compound, space group, functional, colour CIELAB (L*), colour CIELAB (a*), colour CIELAB (b*), colour CIELAB (C*)
Ti-W-Cr compound TiWCr, "I4mm, No. 107", r2SCAN meta-GGA, 81, 0.00, 0.00, 1
Y-Co-Ga compound YCo2Ga2, "P4/nmm, No. 129", r2SCAN meta-GGA, 80, -1, 8, 9
strontium copper silver nitride Sr2CuAgN, "P4/mmm, No. 123", r2SCAN meta-GGA, 70, -3, -2, 4
VRh2Ir, Cmcm, r2SCAN meta-GGA, 88, -1, -1, 2
Rh-Ga compound Rh2Ga3, "I4/mmm, No. 139", r2SCAN meta-GGA, 71, 2, -4, 5
Nd3B2N4, "Immm, No. 71", r2SCAN meta-GGA, 54, 3, -2, 4
barium titanium oxide Ba2Ti2O5, "Pmmm, No. 47", r2SCAN+U, 45, -7, -4, 9
Sc-Pt-Cu compound ScPt6Cu, "P4/mmm, No. 123", r2SCAN meta-GGA, 82, -5, -3, 6